crystal, symmetry, theory, heat of formation [eV atom⁻¹], experimental value
Au2O11Se4, "C2/c, No. 15", r²SCAN+rVV10, -0.61, -
FeSc2O4(OH), P3m1, r²SCAN+rVV10, -2.79, -
CdAlCl5, I-4, HSEsol, -1.45, -
MoNa4O4, "C2/m, No. 12", r2SCAN, -1.79, -
YPtSn, P-62m, r2SCAN, -1.18, -
CdPd2Sm2, "P4/mbm, No. 127", r2SCAN, -0.81, -
Fe4Mo2O13, "R-3, No. 148", r2SCAN, -1.70, -
AlLiO8W2, "P2, No. 3", r2SCAN, -2.56, -
Mn2O3, P21/c, r2SCAN, -2.02, "Mn2O3 (cubic, Ia-3): formation enthalpy -959 kJ/mol"
Nb2ReB2, P4/mbm, r2SCAN, -0.73, -
Th2N2Te, P-3m1, r2SCAN, -2.00, -
BrCl7O2, "P1, No. 1", rev-vdW-DF2, -0.01, -